Within r2SCAN molecular dynamics, the recoil ejection of HfCl from the surface of amorphous HfO2 slab, bare before O was replaced by 2 Cl at 0.8 per nm² (Hf at z_top − 1.50 Å (z_top = highest atom), HfCl kicked as one unit along the outward normal with its shared ligands, bonded to the surface via 5 Hf-O and 1 Cl-Hf, A = 1.19 nm², T = 0 K, 20.46 eV recoil, single trajectory, fragment = kicked atoms + ligands that went with them − any that came off) (remark: a learned potential made the glass) is found to have a maximum restoring force on the departing fragment of 6.70 eV/Å and an upward displacement of the departing fragment at the peak retarding force of 2.94 Å.